Relaxed structures from a DFT study of these cases:
- a Si dangling bond (backed by two N and one O) with added CH3 near the interface of Si4O5N2 on Si(001)
- a Si dangling bond (backed by two N and one O) near the interface of Si4O5N2 on Si(001)

They can include metastable forms and reference structures, such as a clean host or a free molecule. Learned potentials proposed many of the starting structures, and made any amorphous part.

A periodic cell (CH8N22O54Si154), relaxed in r2SCAN:
239
Lattice="11.5491 0 0 0 11.5491 0 -0.5436 -0.5228 28.8671" pbc="T T T"
O 10.923 7.302 0.174
O 3.311 11.33 0.336
O 0.402 11.355 0.307
Si 10.308 11.425 0.506
Si 9.305 3.849 0.57
O 5.155 6.031 0.596
Si 4.953 11.263 0.64
Si 2.199 3.562 0.654
Si 4.575 7.541 0.665
Si 5.198 3.289 0.829
Si 9.479 7.453 1.017
Si 2.275 7.59 1.02
Si 1.851 11.355 1.129
Si 9.565 1.795 1.815
O 5.558 8.075 1.851
Si 5.476 5.24 2.04
Si 1.795 5.527 2.024
Si 9.557 9.586 1.967
Si 5.49 1.467 2.143
Si 1.841 1.833 2.235
Si 9.385 5.517 2.233
Si 5.54 9.668 2.296
Si 1.821 9.425 2.383
Si 7.588 1.725 3.268
Si 11.356 1.863 3.415
Si 7.394 5.607 3.42
Si 11.408 5.56 3.432
Si 7.621 9.655 3.396
Si 3.652 5.563 3.507
Si 11.342 9.458 3.518
Si 3.699 1.73 3.635
Si 3.692 9.569 3.744
Si 7.499 3.653 4.739
Si 7.501 7.611 4.709
Si 7.585 -0.062 4.822
Si 11.357 7.5 4.816
Si 11.365 11.452 4.785
Si 3.701 3.691 4.918
Si 11.381 3.705 4.864
Si 3.7 7.515 4.877
Si 3.644 11.451 5.053
Si 9.409 7.533 6.14
Si 9.48 -0.103 6.195
Si 1.748 3.686 6.239
Si 5.646 3.675 6.219
Si 9.416 3.703 6.166
Si 1.737 7.535 6.189
Si 5.642 7.557 6.188
Si 5.659 11.429 6.224
Si 1.669 -0.112 6.253
Si 9.42 5.631 7.545
Si 1.71 9.477 7.535
Si 9.446 9.481 7.511
Si 1.727 1.783 7.61
Si 5.627 1.769 7.596
Si 9.456 1.795 7.573
Si 1.746 5.63 7.58
Si 5.649 5.628 7.557
Si 5.618 9.484 7.553
Si 3.679 1.755 8.922
Si 7.537 1.762 8.945
Si 3.697 5.634 8.92
Si 11.356 5.633 8.928
Si 3.649 9.499 8.872
Si 7.539 9.492 8.911
Si 11.36 9.488 8.903
Si 11.369 1.781 8.955
Si 7.534 5.631 8.953
Si -0.171 -0.157 10.308
Si 3.658 -0.165 10.284
Si 7.525 -0.157 10.321
Si -0.17 3.694 10.292
Si 3.681 3.677 10.264
Si 7.522 3.682 10.279
Si -0.171 7.59 10.271
Si 3.659 7.599 10.255
Si 7.533 7.585 10.281
Si 9.444 3.638 11.613
Si 1.768 3.658 11.644
Si 5.595 3.684 11.629
Si 9.466 7.61 11.627
Si 5.582 7.664 11.609
Si 1.762 -0.167 11.688
Si 5.564 -0.155 11.661
Si 9.461 -0.15 11.678
Si 1.747 7.563 11.657
Si 9.497 5.609 12.827
Si 5.535 5.696 12.842
Si 5.559 1.76 13.021
Si 1.755 5.591 12.966
Si 1.739 1.752 13.07
Si 9.444 1.759 13.059
Si 1.799 9.467 13.081
Si 5.611 9.529 13.108
Si 9.454 9.502 13.069
Si 7.529 5.763 14.01
Si -0.213 5.441 14.255
Si 3.695 5.677 14.31
Si 7.479 1.725 14.383
Si 3.67 1.813 14.444
Si -0.155 9.42 14.405
Si -0.193 1.699 14.458
Si 3.708 9.466 14.526
Si 7.558 9.636 14.499
Si 7.336 3.864 15.279
Si -0.134 7.366 15.537
Si 7.546 7.546 15.53
Si 3.61 3.812 15.75
Si -0.206 -0.251 15.836
Si 3.724 -0.1 15.826
Si -0.264 3.614 15.84
Si 3.73 7.482 15.87
Si 7.608 -0.015 16.061
Si 9.069 3.866 16.75
Si 5.626 4.455 16.786
Si 9.471 7.094 16.782
Si 5.803 6.812 16.884
Si 1.681 6.886 16.933
Si 1.733 0.175 17.035
H 1.714 1.674 17.042
Si 1.702 4.378 17.071
Si 5.568 -0.038 17.322
N 9.289 5.435 17.413
Si 9.644 -0.062 17.507
O 8.302 2.761 17.776
O 1.362 7.85 18.235
O 5.359 10.125 18.241
O 6.05 3.966 18.338
N 5.636 1.357 18.43
O 6.434 7.061 18.374
N 9.744 7.646 18.425
O 10.225 1.098 18.55
O 9.366 10.234 18.509
Si 6.899 2.602 18.602
O 1.98 3.716 18.558
Si 9.699 6.012 18.951
Si 1.826 -0.046 19.371
O 11.141 5.462 19.456
Si 9.32 8.918 19.459
N 3.543 -0.092 19.628
O 3.397 8.683 19.575
Si 4.413 9.954 19.575
Si 1.787 8.386 19.694
Si 4.529 1.332 19.797
Si 7.087 6.979 19.866
Si 10.851 1.329 20.049
N 1.029 1.497 19.96
Si 1.912 3.046 20.038
O 7.404 2.308 20.104
H 5.245 5.556 20.119
N 8.491 5.901 20.126
N 7.746 8.596 20.093
N 1.158 9.998 20.061
N 3.475 2.535 20.58
O 1.349 7.114 20.691
O 7.537 -0.32 20.809
Si 0.439 5.711 20.823
C 5.657 6.288 20.817
O 10.333 9.037 20.781
O 10.588 0.009 20.938
O 10.132 2.519 20.895
O 5.379 9.708 20.851
O 1.318 4.304 20.981
H 4.882 7.02 21.029
Si 6.987 9.73 21.104
Si 7.044 1.175 21.232
Si -0.13 10.198 21.193
N 5.362 1.167 21.346
Si 9.008 5.657 21.738
H 5.903 5.767 21.735
N 10.743 5.877 22.037
H 2.893 0.535 22.098
Si 3.877 1.62 22.082
O 8.609 4.171 22.248
Si 9.241 2.685 22.266
O 7.993 1.652 22.452
O 8.099 6.731 22.556
O 7.311 9.31 22.651
O 0.528 10.373 22.68
O 5.664 7.472 23.416
Si 7.253 7.849 23.353
O 10.17 2.459 23.561
O 3.955 2.054 23.654
Si 10.96 6.175 23.725
H 1.235 4.721 23.752
O 10.804 7.761 24.076
Si 1.007 10.901 24.166
N 0.862 5.475 24.314
O 2.517 -0.058 24.374
H 7.092 4.379 24.362
O 3.239 8.116 24.354
O 9.646 5.551 24.468
O 0.058 0.573 24.626
Si 4.715 7.538 24.72
Si 3.585 1.047 24.922
Si 10.489 1.686 24.94
N 7.856 7.768 24.952
N 0.881 9.5 25.137
N 7.11 4.973 25.179
Si 8.391 6.099 25.338
O 4.917 0.277 25.432
O 4.602 6.047 25.39
Si 10.908 8.769 25.351
O 9.796 9.935 25.438
O 9.212 0.942 25.605
Si 2.2 8.521 25.557
N 5.387 8.637 25.856
O 11.007 2.806 25.973
Si 1.352 5.563 25.969
N 7.279 10.568 26.041
O 3.035 1.963 26.138
Si 7.069 8.847 26.065
Si 5.735 5.161 26.18
O 1.812 7.092 26.22
Si 8.907 11.036 26.249
O 2.481 4.482 26.396
Si 5.936 -0.067 26.666
O 10.88 7.926 26.727
O 2.961 9.396 26.672
N 5.1 3.687 26.8
Si 3.406 3.299 27.017
N 0.01 5.268 27.016
N 8.875 6.161 26.963
Si 4.454 9.121 27.197
O 6.496 1.315 27.305
Si -0.39 3.627 27.35
O 6.297 6.052 27.428
Si 10.465 6.523 27.437
O 7.467 8.394 27.58
O 9.237 11.031 27.841
Si 6.083 2.767 27.934
N 5.104 10.558 27.898
Si 7.632 6.804 27.967
O 0.728 2.838 28.198
O 4.373 7.906 28.241
O 9.894 3.6 28.322
O 7.435 3.462 28.483
H 1.218 7.314 28.53
N 3.194 2.995 28.733

A periodic cell (CH8N22O54Si154), relaxed in r2SCAN:
239
Lattice="11.5491 0 0 0 11.5491 0 -0.5436 -0.5228 28.8671" pbc="T T T"
O 10.927 7.29 0.161
O 0.408 11.343 0.294
O 3.316 11.319 0.323
Si 10.313 11.413 0.494
Si 2.205 3.551 0.641
Si 9.31 3.837 0.557
O 5.16 6.02 0.583
Si 4.958 11.252 0.627
Si 4.58 7.53 0.652
Si 5.204 3.278 0.816
Si 9.484 7.441 1.004
Si 2.28 7.58 1.007
Si 1.857 11.345 1.116
Si 9.57 1.784 1.802
O 5.564 8.064 1.838
Si 5.481 5.229 2.027
Si 1.801 5.516 2.011
Si 9.562 9.574 1.954
Si 5.495 1.456 2.13
Si 1.846 1.822 2.223
Si 9.39 5.506 2.22
Si 5.545 9.657 2.283
Si 1.827 9.414 2.37
Si 7.594 1.714 3.255
Si 11.362 1.852 3.402
Si 11.413 5.549 3.42
Si 7.4 5.596 3.407
Si 7.627 9.644 3.383
Si 3.658 5.552 3.494
Si 11.347 9.447 3.506
Si 3.704 1.719 3.622
Si 3.697 9.557 3.731
Si 7.505 3.642 4.726
Si 7.506 7.6 4.696
Si 7.591 -0.073 4.81
Si 11.363 7.489 4.803
Si 11.371 11.441 4.772
Si 3.707 3.68 4.905
Si 11.386 3.694 4.851
Si 3.706 7.504 4.864
Si 3.649 11.44 5.04
Si 9.415 7.522 6.127
Si 1.754 3.675 6.226
Si 5.651 3.664 6.206
Si 9.422 3.692 6.154
Si 1.743 7.524 6.176
Si 5.647 7.546 6.175
Si 1.675 11.427 6.241
Si 5.665 11.418 6.211
Si 9.485 11.435 6.183
Si 5.655 5.616 7.544
Si 9.425 5.62 7.532
Si 1.716 9.466 7.522
Si 5.624 9.473 7.541
Si 9.451 9.47 7.499
Si 1.733 1.772 7.598
Si 5.632 1.758 7.583
Si 9.462 1.784 7.56
Si 1.751 5.619 7.567
Si 3.685 1.744 8.909
Si 7.543 1.751 8.932
Si 11.375 1.77 8.942
Si 3.702 5.623 8.907
Si 7.54 5.62 8.94
Si 11.361 5.622 8.915
Si 3.654 9.488 8.859
Si 7.545 9.481 8.898
Si 11.365 9.477 8.89
Si 3.665 7.588 10.242
Si -0.166 -0.168 10.296
Si 3.664 -0.176 10.272
Si 7.531 -0.168 10.308
Si -0.164 3.683 10.279
Si 3.687 3.666 10.251
Si 7.528 3.671 10.267
Si -0.166 7.579 10.258
Si 7.538 7.574 10.269
Si 5.569 -0.166 11.648
Si 1.774 3.646 11.631
Si 9.45 3.627 11.6
Si 5.6 3.673 11.616
Si 1.753 7.552 11.644
Si 9.472 7.599 11.614
Si 5.588 7.653 11.596
Si 1.768 -0.178 11.676
Si 9.466 -0.161 11.666
Si 9.502 5.598 12.814
Si 5.541 5.685 12.83
Si 5.565 1.749 13.008
Si 9.45 1.748 13.047
Si 1.761 5.579 12.953
Si 1.745 1.742 13.058
Si 1.805 9.456 13.069
Si 5.617 9.518 13.095
Si 9.46 9.491 13.056
Si 7.535 5.752 13.998
Si -0.208 5.43 14.242
Si 3.7 5.666 14.297
Si -0.187 1.688 14.445
Si 7.485 1.714 14.371
Si 3.676 1.802 14.431
Si -0.149 9.409 14.392
Si 3.714 9.455 14.513
Si 7.563 9.626 14.486
Si 7.341 3.853 15.267
Si -0.127 7.355 15.525
Si 7.552 7.535 15.518
Si 3.616 3.801 15.737
Si -0.201 -0.262 15.823
Si 3.73 -0.112 15.814
Si -0.258 3.603 15.828
Si 3.735 7.471 15.857
Si 7.614 -0.026 16.048
Si 9.075 3.855 16.737
Si 5.632 4.444 16.774
Si 9.477 7.083 16.769
Si 5.809 6.802 16.872
Si 1.687 6.875 16.92
Si 1.739 0.163 17.022
H 1.72 1.662 17.029
Si 1.708 4.367 17.058
Si 5.574 -0.05 17.31
N 9.295 5.424 17.401
Si 9.65 -0.074 17.495
O 8.308 2.751 17.763
O 1.368 7.839 18.223
O 5.365 10.114 18.229
O 6.056 3.955 18.325
N 5.641 1.346 18.417
O 6.438 7.05 18.362
N 9.75 7.635 18.412
O 10.231 1.086 18.538
O 1.985 3.704 18.545
O 9.372 10.222 18.496
Si 6.905 2.591 18.59
Si 9.705 6.001 18.938
Si 1.832 -0.057 19.358
O 11.146 5.451 19.443
Si 9.326 8.906 19.446
N 3.549 -0.103 19.616
O 3.403 8.671 19.563
Si 4.419 9.942 19.563
Si 1.793 8.374 19.681
Si 4.535 1.32 19.785
N 1.035 1.485 19.948
Si 7.093 6.968 19.854
Si 10.857 1.317 20.037
Si 1.918 3.034 20.026
N 1.164 9.986 20.049
O 7.409 2.297 20.091
H 5.254 5.543 20.108
N 8.497 5.89 20.113
N 7.752 8.585 20.081
N 3.481 2.524 20.568
O 1.355 7.103 20.679
O 7.543 -0.331 20.797
Si 0.444 5.7 20.811
C 5.664 6.276 20.806
O 10.338 9.026 20.769
O 5.385 9.697 20.839
O 10.594 -0.003 20.925
O 10.138 2.508 20.883
O 1.323 4.292 20.968
H 4.888 7.007 21.017
Si 6.994 9.719 21.092
Si 7.05 1.164 21.22
Si -0.124 10.187 21.181
N 5.368 1.155 21.333
Si 9.013 5.646 21.725
H 5.91 5.757 21.725
N 10.749 5.865 22.024
H 2.899 0.523 22.085
Si 3.883 1.608 22.069
O 8.615 4.16 22.235
Si 9.246 2.674 22.254
O 7.999 1.641 22.439
O 8.105 6.719 22.544
O 7.318 9.299 22.638
O 0.534 10.361 22.667
Si 7.258 7.838 23.34
O 5.669 7.462 23.403
O 10.175 2.449 23.549
O 3.961 2.042 23.641
H 1.242 4.71 23.738
Si 10.965 6.164 23.712
O 10.809 7.75 24.063
Si 1.012 10.89 24.153
H 7.096 4.37 24.346
N 0.867 5.464 24.301
O 3.244 8.105 24.342
O 2.522 -0.069 24.361
O 9.652 5.54 24.455
O 0.063 0.561 24.612
Si 4.721 7.527 24.707
Si 3.591 1.036 24.91
Si 10.495 1.675 24.927
N 7.862 7.757 24.939
N 0.886 9.489 25.125
N 7.115 4.962 25.165
Si 8.396 6.087 25.325
Si 10.913 8.758 25.338
O 4.922 0.266 25.419
O 4.607 6.036 25.377
O 9.801 9.924 25.424
Si 2.205 8.51 25.544
O 9.217 0.93 25.592
N 5.392 8.625 25.843
O 11.013 2.794 25.961
Si 1.357 5.551 25.956
N 7.284 10.556 26.028
O 3.04 1.951 26.126
Si 7.074 8.836 26.052
Si 5.74 5.15 26.166
O 1.817 7.08 26.207
Si 8.912 11.024 26.236
O 2.486 4.471 26.383
Si 5.941 -0.078 26.653
O 10.885 7.915 26.713
O 2.966 9.385 26.659
N 5.106 3.676 26.787
N 8.88 6.149 26.95
Si 3.411 3.288 27.005
N 0.015 5.257 27.003
Si 4.459 9.11 27.184
O 6.501 1.304 27.292
Si -0.385 3.616 27.337
O 6.302 6.04 27.415
Si 10.47 6.511 27.424
O 7.472 8.382 27.567
O 9.242 11.02 27.828
Si 6.088 2.756 27.92
N 5.11 10.547 27.886
Si 7.637 6.792 27.954
O 0.734 2.827 28.185
O 4.378 7.894 28.227
O 9.9 3.588 28.31
O 7.441 3.451 28.47
H 1.223 7.303 28.518
N 3.199 2.984 28.72

A periodic cell (CH8N22O54Si154), relaxed in HSE06:
239
Lattice="11.5491 0 0 0 11.5491 0 -0.5436 -0.5228 28.8671" pbc="T T T"
O 10.925 7.287 0.166
O 3.306 11.321 0.349
O 0.397 11.353 0.328
Si 10.306 11.42 0.524
Si 9.307 3.832 0.57
O 5.155 6.035 0.613
Si 4.946 11.256 0.642
Si 2.2 3.565 0.659
Si 4.575 7.541 0.685
Si 5.184 3.293 0.829
Si 9.486 7.445 1.008
Si 2.276 7.583 1.043
Si 1.849 11.352 1.14
Si 9.57 1.79 1.829
O 5.557 8.075 1.868
Si 5.471 5.239 2.049
Si 1.802 5.52 2.042
Si 9.561 9.576 1.974
Si 5.485 1.467 2.14
Si 1.846 1.833 2.24
Si 9.389 5.51 2.228
Si 5.538 9.667 2.305
Si 1.82 9.423 2.396
Si 7.586 1.721 3.268
Si 11.362 1.861 3.421
Si 7.398 5.599 3.421
Si 11.408 5.554 3.437
Si 7.624 9.649 3.398
Si 3.654 5.561 3.52
Si 11.341 9.453 3.528
Si 3.702 1.727 3.64
Si 3.692 9.567 3.752
Si 7.501 3.647 4.739
Si 7.503 7.605 4.708
Si 7.587 -0.066 4.822
Si 11.358 7.494 4.819
Si 11.367 11.449 4.788
Si 3.705 3.686 4.924
Si 11.382 3.702 4.869
Si 3.702 7.513 4.883
Si 3.645 11.45 5.059
Si 9.409 7.528 6.14
Si 9.481 -0.106 6.194
Si 1.751 3.683 6.24
Si 5.65 3.67 6.221
Si 9.417 3.698 6.167
Si 1.738 7.531 6.191
Si 5.646 7.553 6.189
Si 5.663 11.425 6.223
Si 1.67 11.434 6.255
Si 9.421 5.626 7.543
Si 1.712 9.474 7.533
Si 9.447 9.477 7.508
Si 1.728 1.779 7.61
Si 5.63 1.764 7.595
Si 9.457 1.791 7.572
Si 1.748 5.627 7.58
Si 5.651 5.624 7.556
Si 5.622 9.48 7.552
Si 3.681 1.751 8.918
Si 7.54 1.757 8.943
Si 3.7 5.631 8.917
Si 11.357 5.63 8.925
Si 3.651 9.495 8.867
Si 7.542 9.489 8.908
Si 11.361 9.486 8.898
Si 11.371 1.777 8.952
Si 7.536 5.628 8.951
Si 3.661 7.597 10.249
Si -0.169 -0.161 10.303
Si 3.66 -0.169 10.28
Si 7.528 -0.161 10.317
Si -0.168 3.691 10.286
Si 3.683 3.673 10.257
Si 7.525 3.678 10.273
Si -0.17 7.588 10.265
Si 7.535 7.583 10.276
Si 9.447 3.635 11.604
Si 1.771 3.655 11.635
Si 5.598 3.679 11.62
Si 1.748 7.562 11.649
Si 9.469 7.609 11.62
Si 5.583 7.662 11.6
Si 1.764 -0.171 11.682
Si 5.566 -0.16 11.655
Si 9.464 -0.153 11.673
Si 9.502 5.607 12.814
Si 5.537 5.691 12.826
Si 5.562 1.757 13.011
Si 9.447 1.758 13.05
Si 1.758 5.589 12.954
Si 1.741 1.751 13.06
Si 1.8 9.464 13.074
Si 5.614 9.525 13.1
Si 9.455 9.499 13.062
Si 7.531 5.761 13.99
Si -0.21 5.441 14.243
Si 3.699 5.672 14.293
Si -0.19 1.701 14.446
Si 7.482 1.722 14.372
Si 3.672 1.81 14.431
Si -0.154 9.419 14.397
Si 3.71 9.46 14.515
Si 7.559 9.635 14.491
Si 7.341 3.864 15.26
Si -0.13 7.363 15.529
Si 7.551 7.537 15.511
Si 3.613 3.81 15.731
Si -0.207 -0.247 15.822
Si 3.72 -0.103 15.811
Si -0.263 3.617 15.825
Si 3.739 7.472 15.851
Si 7.605 -0.015 16.05
Si 9.069 3.867 16.736
Si 5.63 4.451 16.763
Si 9.471 7.084 16.768
Si 5.813 6.806 16.869
Si 1.692 6.878 16.914
Si 1.732 0.188 17.015
H 1.713 1.688 17.003
Si 1.706 4.374 17.052
Si 5.559 -0.035 17.31
N 9.293 5.431 17.408
Si 9.643 -0.061 17.494
O 8.293 2.755 17.747
O 1.391 7.837 18.22
O 5.351 10.133 18.228
O 6.046 3.957 18.311
N 5.626 1.36 18.411
O 6.444 7.058 18.356
N 9.733 7.646 18.406
O 10.222 1.091 18.544
O 1.977 3.716 18.54
O 9.364 10.23 18.483
Si 6.894 2.597 18.578
Si 9.697 6.018 18.942
Si 1.827 -0.04 19.352
Si 9.32 8.921 19.439
O 11.136 5.476 19.453
N 3.541 -0.085 19.611
O 3.403 8.69 19.572
Si 4.412 9.964 19.564
Si 1.797 8.386 19.677
Si 4.524 1.338 19.78
N 1.029 1.5 19.94
Si 7.093 6.987 19.85
Si 10.854 1.322 20.04
Si 1.909 3.05 20.02
N 1.165 9.998 20.037
O 7.403 2.297 20.075
H 5.266 5.549 20.107
N 8.496 5.914 20.122
N 7.748 8.604 20.08
N 3.469 2.535 20.566
O 1.352 7.12 20.677
O 7.536 -0.319 20.818
Si 0.44 5.721 20.813
C 5.661 6.296 20.798
O 10.342 9.04 20.751
O 5.382 9.72 20.834
O 10.606 0.001 20.925
O 10.136 2.499 20.9
O 1.316 4.311 20.959
H 4.878 7.025 20.99
Si 6.987 9.731 21.096
Si 7.039 1.18 21.214
Si -0.117 10.191 21.174
N 5.359 1.177 21.321
Si 9.013 5.664 21.732
H 5.904 5.792 21.726
N 10.748 5.891 22.031
H 2.897 0.527 22.08
Si 3.875 1.617 22.064
O 8.631 4.173 22.231
Si 9.239 2.68 22.262
O 7.976 1.669 22.434
O 8.092 6.724 22.552
O 7.3 9.297 22.638
O 0.54 10.357 22.662
Si 7.242 7.841 23.346
O 5.656 7.467 23.416
O 3.961 2.039 23.637
O 10.145 2.441 23.57
H 1.248 4.744 23.73
Si 10.956 6.179 23.721
O 10.798 7.759 24.085
Si 1.006 10.89 24.15
N 0.851 5.47 24.31
O 2.507 -0.051 24.36
H 7.093 4.374 24.366
O 3.24 8.1 24.36
O 9.638 5.556 24.453
O 0.043 0.55 24.602
Si 4.717 7.529 24.725
Si 3.586 1.043 24.909
Si 10.484 1.665 24.94
N 7.843 7.765 24.945
N 0.885 9.491 25.127
N 7.114 4.969 25.18
Si 8.388 6.102 25.329
O 4.907 0.26 25.427
O 4.614 6.041 25.395
Si 10.913 8.762 25.36
O 9.793 9.916 25.471
O 9.217 0.92 25.619
Si 2.199 8.505 25.556
N 5.381 8.628 25.863
O 11.016 2.774 25.977
Si 1.346 5.549 25.962
O 3.05 1.965 26.124
Si 7.062 8.841 26.065
N 7.274 10.561 26.052
Si 5.744 5.157 26.184
O 1.808 7.076 26.215
Si 8.904 11.022 26.271
O 2.477 4.472 26.385
Si 5.921 -0.078 26.665
O 10.901 7.912 26.729
O 2.955 9.372 26.676
N 5.103 3.688 26.805
N 8.881 6.167 26.949
Si 3.408 3.298 27.011
N 0.003 5.25 27.005
Si 4.448 9.109 27.204
O 6.467 1.306 27.304
Si -0.398 3.61 27.346
O 6.31 6.039 27.434
Si 10.47 6.512 27.431
O 7.465 8.386 27.575
Si 6.071 2.757 27.939
N 5.092 10.549 27.9
O 9.227 11.023 27.862
Si 7.642 6.801 27.958
O 0.712 2.842 28.219
O 9.875 3.58 28.302
O 4.37 7.908 28.262
O 7.425 3.429 28.506
H 1.223 7.289 28.549
N 3.187 2.999 28.725
